Simulation summary

Within PBEsol, Co2NiCuAl4 [Pmm2] is found to have a calculated energy gap of 0.00 eV. Fe<sub>2</sub>Co<sub>5</sub> [R-3m] (at the lattice parameters of Ru<sub>2</sub>Co<sub>5</sub>) was studied in PBEsol+DMFT, where its calculated energy gap equals 0.00 eV. MnFe2Al4 [R-3m] (at 20 GPa) was studied in LDA (remark: doubtful), where its calculated energy gap equals 0.00 eV. ZrTa3Pt2Ge4 [Cm] (+1% uniaxial strain along [001]) was studied in PBEsol, where its calculated energy gap equals 0.00 eV. monoclinic tetrabromomethane (external pressure of 8 GPa) was studied in DD-RSH-CAM, where its calculated energy gap equals 3.92 eV. Ta<sub>2</sub>Te<sub>8</sub>ICl [C2] was studied in r2SCAN0, where its calculated energy gap equals 1.36 eV. Within r2SCAN, Ag<sub>2</sub>ZnSiO<sub>4</sub> [Pc] ((001) biaxial strain, ε<sub>∥</sub> = +1.6%, ε<sub>⊥</sub> = 0) is found to have a calculated energy gap of 1.00 eV. Within HSE06, BaMgAsF [P4/nmm] is found to have a calculated energy gap of 2.24 eV. Within HSE06+D3(BJ), ordered ZrS<sub>0.2</sub>Se<sub>1.8</sub> [P3m1] is found to have a calculated energy gap of 1.01 eV. HgP<sub>2</sub> [P6<sub>3</sub>/mmc] ((0001) biaxial strain, ε<sub>∥</sub> = +3%, ε<sub>⊥</sub> = 0) was studied in r2SCAN+D3(BJ), where its calculated energy gap equals 0.45 eV. CI<sub>3</sub>F<sub>3</sub>Si [C2/m] was studied in HSE06+D3, where its calculated energy gap equals 4.08 eV. Mg<sub>2</sub>NaAlSe<sub>4</sub> [I-42m] (at the lattice parameters of Mg<sub>2</sub>AgAlSe<sub>4</sub>) was studied in PBE0, where its calculated energy gap equals 4.43 eV.